First-principles data

formula  symmetry  theory  remark  result
YScP  I4/mmm  r2SCAN  -  average on-site plus induced spin moment μ_s per Sc 1.17 Bohr magnetons
CaMn3(CO3)4  R32  r²SCAN+U  -  average on-site plus induced spin moment μ_s per Mn 5 Bohr magnetons
V3MoMn2  P4/mmm  r2SCAN  may be wrong, to judge by measurements  average on-site plus induced spin moment μ_s per Mn 2.59 Bohr magnetons
Sr3FeTa2O9  C2/m  r²SCAN+U  -  average on-site plus induced spin moment μ_s per Fe 4 Bohr magnetons
AgPd(SO4)2  P-1  r2SCAN  -  average on-site plus induced spin moment μ_s per Pd 1 Bohr magnetons
Sr3CuSb2O9  C2/m  r²SCAN+U  -  average on-site plus induced spin moment μ_s per Cu 1 Bohr magnetons
CrVAsO6  P42nm  r²SCAN+U  -  average on-site plus induced spin moment μ_s per Cr 3 Bohr magnetons; average on-site plus induced spin moment μ_s per V 1 Bohr magnetons
AgV2S4  C2/m  r2SCAN  -  average on-site plus induced spin moment μ_s per V 1.5 Bohr magnetons